First-principles data

At the r²SCAN, against HSE06's band edges level, Mo vacancy in Y2MoO6 [C2/c] shows a donor transition level below the conduction band minimum of 2.13 eV, an acceptor energy level EA measured from the top of the valence band of 1.47 eV and a depth of the defect's deepest level from the nearer band edge of 1.60 eV. According to r²SCAN, against HSE06's band edges, phosphorus incorporated on the molybdenum sublattice in monoclinic ordered Ba1.75Sr1.25MoN4 [P21] has a donor transition level below the conduction band minimum of 2.28 eV, an acceptor energy level EA measured from the top of the valence band of 1.29 eV and a depth of the defect's deepest level from the nearer band edge of 1.29 eV. According to r²SCAN, against HSE06's band edges, hafnium incorporated on the vanadium sublattice in monoclinic V2MgO6 [C2/m] has a donor transition level below the conduction band minimum of 2.58 eV, an acceptor energy level EA measured from the top of the valence band of 1.64 eV, a depth of the defect's deepest level from the nearer band edge of 1.64 eV, a photon energy ħω_max at the maximum of the defect emission band of 1.89 eV and a classical capture barrier of 1.10 eV. According to r²SCAN, against HSE06's band edges, a magnesium interstitial in orthorhombic Ga6Ca5O14 [Cmc21] has a donor transition level below the conduction band minimum of 1.03 eV and a depth of the defect's deepest level from the nearer band edge of 1.03 eV. According to r²SCAN, against HSE06's band edges, chromium incorporated on the copper sublattice in monoclinic HgCu2GeTeS3 [Cm] has a donor transition level below the conduction band minimum of 0.11 eV and a depth of the defect's deepest level from the nearer band edge of 0.11 eV. According to r²SCAN, against HSE06's band edges, a cobalt interstitial in cubic Mg2GeO4 [Fd-3m] has a donor transition level below the conduction band minimum of 1.64 eV, an acceptor energy level EA measured from the top of the valence band of 4.80 eV and a depth of the defect's deepest level from the nearer band edge of 2.56 eV. According to r²SCAN, against HSE06's band edges, a nitrogen interstitial in tetragonal ordered Cd0.5Zn0.5GeP2 [I-4] has a donor transition level below the conduction band minimum of 1.15 eV, an acceptor energy level EA measured from the top of the valence band of 0.98 eV and a depth of the defect's deepest level from the nearer band edge of 0.86 eV. According to r²SCAN+rVV10, against HSE06's band edges, a bromine interstitial in orthorhombic InSiAs [Imm2] has a donor transition level below the conduction band minimum of 0.25 eV and a depth of the defect's deepest level from the nearer band edge of 0.25 eV. According to r²SCAN+rVV10, against HSE06's band edges, a zinc self-interstitial in monoclinic Zn2MgTe3 [Cc] has a donor transition level below the conduction band minimum of 1.37 eV and a depth of the defect's deepest level from the nearer band edge of 1.22 eV. At the r²SCAN+rVV10, against HSE06's band edges level, Bi on Ge's site in Ge4SeS3 [P-1] shows a donor transition level below the conduction band minimum of 0.40 eV, an acceptor energy level EA measured from the top of the valence band of 1.23 eV and a depth of the defect's deepest level from the nearer band edge of 0.40 eV. At the r²SCAN, against HSE06's band edges level, interstitial S in Mg2ZnO3 [P-3m1] shows a donor transition level below the conduction band minimum of 3.19 eV, an acceptor energy level EA measured from the top of the valence band of 4.92 eV and a depth of the defect's deepest level from the nearer band edge of 1.78 eV. According to a hydrogen-like model (on r²SCAN's band mass), lanthanum incorporated on the ruthenium sublattice in monoclinic ordered RuSe0.5S1.5 [P21] (remark: a hydrogen-like estimate) has a donor transition level below the conduction band minimum of 0.01 eV. According to r²SCAN, against HSE06's band edges, C on N's site in MgTiN2 [R-3m] has a donor transition level below the conduction band minimum of 1.06 eV, a depth of the defect's deepest level from the nearer band edge of 0.23 eV and an ionisation energy of the C acceptor (EA − E_VBM) of 0.23 eV. At the r²SCAN, against HSE06's band edges level, cadmium incorporated on the strontium sublattice in triclinic Mo6Th2SrK2O24 [P-1] shows a donor transition level below the conduction band minimum of 2.97 eV. According to a hydrogen-like model (on r²SCAN's band mass), a gold interstitial in rhombohedral MgB9N [R-3m] (remark: a hydrogen-like estimate) has a donor transition level below the conduction band minimum of 0.03 eV and a depth of the defect's deepest level from the nearer band edge of 0.03 eV. At the a hydrogen-like model (on r²SCAN's band mass) level, interstitial Cu in SnTaO3 [C2] (remark: a hydrogen-like estimate) shows a donor transition level below the conduction band minimum of 0.00 eV and a depth of the defect's deepest level from the nearer band edge of 0.01 eV. According to a hydrogen-like model (on r²SCAN's band mass), a lithium interstitial in monoclinic ZnCd5O6 [C2/m] (remark: a hydrogen-like estimate) has a donor transition level below the conduction band minimum of 0.00 eV and a depth of the defect's deepest level from the nearer band edge of 0.00 eV. At the r²SCAN, against HSE06's band edges level, a sulfur interstitial in rutile SnO2 shows a donor transition level below the conduction band minimum of 0.35 eV and a depth of the defect's deepest level from the nearer band edge of 1.11 eV. According to r²SCAN, against HSE06's band edges, vanadium incorporated on the aluminum sublattice in rhombohedral ordered Ga0.5Al0.5As0.5P0.5 [R3m] has a donor transition level below the conduction band minimum of 1.91 eV, an acceptor energy level EA measured from the top of the valence band of 1.84 eV and a depth of the defect's deepest level from the nearer band edge of 0.25 eV. At the r²SCAN, against HSE06's band edges level, Ti on Ge's site in BaGe4O9 [P321] shows a donor transition level below the conduction band minimum of 4.19 eV, an acceptor energy level EA measured from the top of the valence band of 5.05 eV and a depth of the defect's deepest level from the nearer band edge of 1.01 eV. At the r²SCAN, against HSE06's band edges level, calcium incorporated on the gallium sublattice in hexagonal Ga2S3 shows a donor transition level below the conduction band minimum of 1.96 eV. At the a hydrogen-like model (on r²SCAN's band mass) level, a copper interstitial in monoclinic ordered AgGaSe1.5S0.5 [C2] (remark: a hydrogen-like estimate) shows a donor transition level below the conduction band minimum of 0.02 eV and a depth of the defect's deepest level from the nearer band edge of 0.02 eV. At the r²SCAN, against HSE06's band edges level, a chlorine interstitial in triclinic TaBiO4 shows a donor transition level below the conduction band minimum of 2.94 eV, an acceptor energy level EA measured from the top of the valence band of 1.24 eV and a depth of the defect's deepest level from the nearer band edge of 1.24 eV. According to r²SCAN, against HSE06's band edges, interstitial H in InGa7As8 [F-43m] has a donor transition level below the conduction band minimum of 0.24 eV, a depth of the defect's deepest level from the nearer band edge of 0.24 eV, an acceptor energy level EA measured from the top of the valence band of 0.82 eV and a ΔE_form(H_i, q = +1) at the VBM of 1.41 eV. According to r²SCAN, against HSE06's band edges, manganese incorporated on the germanium sublattice in alpha-Ge3N4 has a donor transition level below the conduction band minimum of 2.43 eV, an acceptor energy level EA measured from the top of the valence band of 2.22 eV, a depth of the defect's deepest level from the nearer band edge of 1.57 eV, a photon energy ħω_max at the maximum of the defect emission band of 1.57 eV and a classical capture barrier of 0.95 eV. According to r²SCAN, against HSE06's band edges, interstitial S in Mg2AsN3 [Cmc21] has a donor transition level below the conduction band minimum of 2.85 eV, an acceptor energy level EA measured from the top of the valence band of 3.90 eV and a depth of the defect's deepest level from the nearer band edge of 1.25 eV. At the r²SCAN, against HSE06's band edges level, scandium incorporated on the zirconium sublattice in tetragonal ordered Zr0.75Ti0.25O2 [I-42m] shows a donor transition level below the conduction band minimum of 4.04 eV, a depth of the defect's deepest level from the nearer band edge of 1.09 eV, an acceptor energy level EA measured from the top of the valence band of 1.09 eV, a classical capture barrier of 1.08 eV and a photon energy at the acceptor emission maximum of 2.71 eV. At the r²SCAN, against HSE06's band edges level, In on Ti's site in Sr2Ti3O8 [C2/m] shows a donor transition level below the conduction band minimum of 3.43 eV, an acceptor energy level EA measured from the top of the valence band of 1.07 eV and a depth of the defect's deepest level from the nearer band edge of 1.07 eV. At the r²SCAN+rVV10, against HSE06's band edges level, chromium incorporated on the indium sublattice in orthorhombic In2BaSe4 [Fddd] shows a donor transition level below the conduction band minimum of 1.98 eV, an acceptor energy level EA measured from the top of the valence band of 1.95 eV and a depth of the defect's deepest level from the nearer band edge of 0.72 eV. According to r²SCAN, against HSE06's band edges, interstitial Zn in Sr3CaO4 [Pm-3m] has a donor transition level below the conduction band minimum of 1.24 eV and a depth of the defect's deepest level from the nearer band edge of 1.24 eV. According to r²SCAN, against HSE06's band edges, a cobalt interstitial in X2-Sc2SiO5 has a donor transition level below the conduction band minimum of 1.60 eV, an acceptor energy level EA measured from the top of the valence band of 5.32 eV and a depth of the defect's deepest level from the nearer band edge of 3.20 eV. At the r²SCAN, against HSE06's band edges level, Ni on Si's site in 24R-SiC [R3m] shows a donor transition level below the conduction band minimum of 1.81 eV, an acceptor energy level EA measured from the top of the valence band of 1.29 eV, a depth of the defect's deepest level from the nearer band edge of 1.29 eV, a photon energy ħω_max at the maximum of the defect emission band of 1.04 eV and a classical capture barrier of 0.97 eV.